{"formula": "a shorted capacitor of tetragonal (P4mm) PbZr0.5Ti0.5O3 (001) between SrO-ended SrVO3(001) electrodes", "case": "17 cation planes thick, ending in (Zr,Ti)O2, ordered alloy, cubic perovskite SrVO3 strained to fit the film, abrupt single-domain model, planes counted from the interface that the polarization points away from", "xc": "r2SCAN+rVV10", "remark": "not checked against measurements", "mean cation Bader charge q_Bader in cation plane 13 [e]": 2.47, "mean cation Bader charge q_Bader in cation plane 14 [e]": 1.40, "mean cation Bader charge q_Bader in cation plane 15 [e]": 2.46, "mean cation Bader charge q_Bader in cation plane 16 [e]": 1.40, "mean cation Bader charge q_Bader in cation plane 17 [e]": 2.43}